First-principles data

Within DFT-r2SCAN, an H atom (neighbours Ga at 1.79 Å (which has 3 O), In at 1.92 Å (4 O); nearest O at 2.75 and 2.82 Å) at an O vacancy holding one H (charge 0; as H on metal; the missing O was bonded to 1 In, 1 Ga and 1 Zn; nearest metals In at 2.0 Å, Zn at 2.2 Å, Ga at 2.4 Å, Zn at 3.1 Å and Zn at 3.2 Å) in amorphous phase of In-Ga-Zn-O with 1:1:2 cation stoichiometry (remark: not checked against measurements; a learned potential made the glass; it may ionize in a larger cell; this form is never the stable one in HSE06) is found to have a one-third of the trace of the ¹H hyperfine tensor of 19.5 MHz, a weakest principal hyperfine coupling to the hydrogen-1 nucleus of 10.2 MHz, a principal ¹H hyperfine coupling constant of intermediate magnitude of 11.4 MHz and a ¹H hyperfine coupling tensor principal component (largest in magnitude) of 36.8 MHz.